Simulation summary

[HISS+SOC] chalcopyrite CdSnSb2 (remark: doubtful: the gap is so narrow that the bands may be crossed or inverted): theoretical E_g = 0.13 eV
[r2SCAN] Ca2Zn4S5Se (space group P3m1) (remark: without LO-TO splitting): top zone-centre optical mode = 386 cm^-1
[PBEsol] TiAl (space group Cmcm): theoretical E_g = 0.00 eV [measured: TiAl (phase not stated): band gap = 0 eV (metallic, no gap)]
[r2SCAN] AlVO4 (space group F-43m): conduction-band effective mass = 3.45 mₑ
[PBEsol+DMFT] Ti2GeN (space group R-3m): largest long-lived d-shell local moment in the paramagnetic state = 0.139 μ_B, maximum instantaneous local moment of a d shell = 1.559 μ_B, quasiparticle mass enhancement = 1.198
[HSE06] Ca2SnO4 (space group Pbam): minimum optical phonon frequency ω_min at the Γ point (imaginary modes negative) = 106.5 cm^-1
[SOGGA] Lu2PdPtP2 (space group Cm): DOS within ~0.4 eV of E_F = 0.381 states/eV per atom
[HSE06+D3(BJ)] HfH2Se2 (space group C2/m): theoretical E_g = 1.11 eV